Computed values

Sr<sub>3</sub>AlO<sub>4</sub>F in I4/mcm, tetragonal by DD-r2SCANH => computed minimum direct energy gap 8.066 eV
Sc<sub>3</sub>ZnN in Pm-3m, cubic by TASK => computed band-gap energy 0.00 eV
Fr<sub>2</sub>HfF<sub>6</sub> in P-3m1, trigonal by PBEsol => lowest zone-center optical phonon frequency (negative if imaginary) 38.45 cm-1, average ε<sub>∞</sub> 2.441, long-wavelength refractive index n<sub>∞</sub> averaged over polarisation directions 1.562, signed birefringence (n<sub>ε</sub> − n<sub>ω</sub>) -0.031
LaPtTe in P-6m2, hexagonal by PBEsol => volume 24.5 Å³/atom
RuCu in Pmma, orthorhombic by PBEsol => B<sub>0</sub> 235 GPa
PbSi<sub>2</sub>CGe<sub>2</sub> in Imm2, orthorhombic by optB88-vdW (remark: without LO-TO splitting) => highest Γ-point phonon frequency 898 cm-1
YPt<sub>2</sub>Ge<sub>2</sub> in I4/mmm, tetragonal by PET-OMAD-S (machine-learned potential) => ΔH<sub>f</sub> -0.84 eV/atom
BaPbC<sub>4</sub>N<sub>4</sub>S<sub>4</sub> in C2, monoclinic by PET-OMAD-S (machine-learned potential) => ΔH<sub>f</sub> -0.18 eV/atom
Ba<sub>2</sub>AuBi in Fm-3m, cubic by vdW-DF2 => volume 39.8 Å³/atom
HfMo2PtS8 in C2/m by SevenNet-0 (machine-learned potential) (remark: without LO-TO splitting) => highest Γ-point phonon frequency 335 cm-1
HfCuAl<sub>5</sub> in P4/mmm, tetragonal by PET-OMat-S (machine-learned potential) (remark: without LO-TO splitting) => highest Γ-point phonon frequency 322 cm-1
cubic Laves phase NdIr<sub>2</sub> by LDA+U => net spin moment 1.10 Bohr magnetons per atom [lab value: saturation moment per atom 0.533 μB (MgCu2 type, 0 K)]